Calculated properties

## RhCo4 (R-3m)
PET-OMat-S (machine-learned potential) results
ΔEf: 0.06 eV per atom